Simulation summary

compound; symmetry; system; method; remark; result
amorphous indium-gallium oxide (3:1 In:Ga); -; "O atom (of a hydroxyl; neighbours In at 2.29 Å (which has 6 O), In at 2.40 Å (6 O), In at 2.44 Å (6 O); H at 0.981 Å; 0.98 Å from the defect) at interstitial H (charge +1; as a hydroxyl; nearest metals In at 2.5 Å, In at 2.7 Å, In at 2.9 Å, In at 3.2 Å and In at 3.3 Å), broadened by 1 eV, energy scale aligned to the experimental peak of ZnO"; r2SCAN with a full core hole; "not checked against measurements; a learned potential made the glass"; "peak cross-section of the O K-edge absorption (1st of 2 peaks) 1.20 Mb; peak cross-section of the O K-edge absorption (2nd of 2 peaks) 1.12 Mb"
amorphous indium-zinc oxide (5:1 In:Zn); -; "O atom (neighbours In at 2.10 Å (which has 5 O), In at 2.11 Å (6 O), In at 2.19 Å (6 O); 2.38 Å from the defect) at interstitial H (charge -1; as H on metal; nearest metals In at 1.8 Å, In at 2.1 Å, In at 2.8 Å, In at 3.1 Å and In at 3.2 Å)"; r²SCAN; "not checked against measurements; a learned potential made the glass; usually not the lowest form at this charge; without the cell's charged background, about 0.2 eV higher per unit of positive charge; with the core hole its sign may differ"; "initial-state O 1s binding-energy shift (relative to its element's mean in the defect-free film) -0.89 eV; initial-state O 1s binding-energy shift (relative to the same atom without the defect) -0.99 eV"
reaction Ru(CH2CHCHCH2)(PhEt)* → Ru(cyclo[C(CH2CH2)CHCHCHCHCH])(CH2CHCHCH2)* + H* on Ru(10-15) precovered with 5.9 CO per nm²; -; 1.69 nm² cell, PhEt: ethylbenzene; optB88-vdW//rev-vdW-DF2; "the same calculation in rev-vdW-DF2 missed its lab check on clean surfaces' barriers; an adsorbed state may be short-lived"; activation barrier from the adsorbed reactant 1.27 eV
unpassivated germanium (100) in the p(2×2) tilted-dimer structure; -; "F atom (bonded to Ge of the surface; F-surface Ge 1.77 Å) of reacted SF4 (split into F2S (on Ge) and 2 × F (on Ge)), 0.78 nm⁻² coverage"; r2SCAN+rVV10; other products may be lower; height above the adsorbate-free surface's top heavy atom 1.1 Å
tetragonal gallium aluminum antimonide GaAlSb2; P-4m2, No. 115; palladium replacing aluminum, atomically ordered alloy; r2SCAN+rVV10; the spin is unsure; "unpaired electrons (charge 0) 1; unpaired electrons (charge -1) 2; unpaired electrons (charge -2) 1; local moment on the Pd atom (charge 0, in its PAW sphere) 0.23 μB; local moment on the Pd atom (charge -1, in its PAW sphere) 0.44 μB; local moment on the Pd atom (charge -2, in its PAW sphere) 0.23 μB"
clean adatom-bearing Si(111)-2×2; -; gain peak (mostly the scissor of BH2 bonded to Si) in the infrared difference spectrum (after less before, reacting groups only, field normal to the surface, 20 cm-1 line width) of the step BH3(g) → BH2* + H* (at an adatom and the nearest rest atom (bare Si and bare Si)), computational cell 1.5 nm² in area; r2SCAN+rVV10; "not checked against measurements; the product may have lower forms"; infrared intensity gained (per cell, as that of one line of the same height) 5.3 km/mol
amorphous Al2O3 film on amorphous In3GaZn2O8; -; "Zn atom (bonded to 4 O at 1.91 to 2.05 Å; 1.7 Å from the defect's centre; 5.2 Å into the amorphous In3GaZn2O8 from the interface) at an O vacancy (charge +2; 5.2 Å into the amorphous In3GaZn2O8 from the interface) in a stack"; r2SCAN ΔSCF on HSE06 geometries; "atoms' shifts narrowly missed their lab check; one small model of the interface; includes a wider rearrangement of the stack"; core-level Zn 2p binding-energy shift (relative to the mean line inside the amorphous In3GaZn2O8 without the defect) 0.70 eV
bare CoSi2(111), ending in a Si-Co-Si trilayer; -; "I atom (in HfI3; bonded to Hf) of reacted HfI4 (split into HfI3 (on Co and Si) and I (on Co and Si)), coverage 0.91 per nm²"; r2SCAN ΔSCF on r2SCAN+rVV10 geometries; "not checked against measurements; other products may be lower"; "core-level I 3d5/2 binding-energy shift (relative to I bonded to Hf in gaseous HfI4, after adding the adsorbate-free surface's work function) -2.13 eV; initial-state part of the I 3d5/2 shift (relative to I bonded to Hf in gaseous HfI4, after adding the adsorbate-free surface's work function) -0.11 eV; final-state (screening) part of the I 3d5/2 shift (relative to I bonded to Hf in gaseous HfI4, after adding the adsorbate-free surface's work function) -2.02 eV"
α-quartz silica; P3_221, No. 154; pair made of zirconium replacing silicon and a copper interstitial, charge 0, spin 1/2, about C1 symmetry, nucleus: O with 1 Si at 1.59 Å and 1 Zr at 1.99 Å, 2.69 Å from the atom with the most spin; PBEsol on HSE06 geometries; this charge is never the stable one; "isotropic ¹⁷O hyperfine coupling a -24.7 MHz; axial ¹⁷O hyperfine coupling b (A∥ = a + 2b) -12.6 MHz; quadrupole coupling eQVzz/h of ¹⁷O -2.40 MHz; net spin on the atom (in its Voronoi cell) 0.095 electrons"
amorphous In-Ga oxide (In:Ga = 1:2); -; "Ga atom (neighbours O at 1.89, 1.90, 1.96 and 2.02 Å; H at 1.69 Å; nearest metal In at 3.09 Å; 1.69 Å from the defect) at interstitial H (charge -1; as H on metal; nearest metals Ga at 1.7 Å, In at 1.9 Å, Ga at 3.1 Å, Ga at 3.2 Å and In at 3.2 Å)"; r2SCAN ΔSCF; "not checked against measurements; a learned potential made the glass; usually not the lowest form at this charge; includes a lasting rearrangement of the glass; without the cell's charged background, about 0.2 eV higher per unit of positive charge"; core-level Ga 2p binding-energy shift (relative to its element's mean in the defect-free film) 0.12 eV
cubic zirconium nitride; Fm-3m, No. 225; vacancy-mediated gallium diffusion, substitutional on the N site, paired with V_N; optB86b-vdW on r2SCAN geometries; "not checked against measurements; activation energies built on it missed their lab check"; "migration barrier (in all three dimensions) 3.25 eV; top of the highest hop in which the guest moves (above the lowest guest-vacancy pair) 3.16 eV"
PH3 on fluorinated wurtzite ZnO(0001) (5.6 bridging F/nm²); -; undissociated, 0.92 molecules/nm²; HSE06-D3//r2SCAN+rVV10; "not checked against measurements; the slab has an unscreened polarization field; a bond of the surface opens"; adsorption energy (negative if bound) -0.94 eV